Simulation summary

GaF3(01-12) with a single GaF3 unit added, ligand transfer F* + AlCl(CH3)2 → CH3* + AlFCl(CH3), which hands CH3 to the added Ga atom (originally bonded to 6 F), 2.01 nm² supercell
functional: transition-state theory on RPBE//r2SCAN+rVV10
remark: r2SCAN+rVV10 missed its lab check on barriers; a higher saddle may lie on the way; a lower path may exist; the barrier may be largely the molecule's release from another site
log10 of the rate constant of crossing the barrier in s⁻¹ (from the adsorbed state, 150 °C): -1.9
log10 of the rate constant of crossing the barrier in s⁻¹ (from the adsorbed state, 250 °C): 0.9
log10 of the rate constant of crossing the barrier in s⁻¹ (from the adsorbed state, 350 °C): 2.8

gas-phase dissociation WCl5(NMe3)⁺ → WCl5⁺ + NMe3
functional: ωB97M-V//ωB97X-D3(BJ)
remark: not checked against measurements; far from the other functionals
dissociation energy at 0 K: 1.73 eV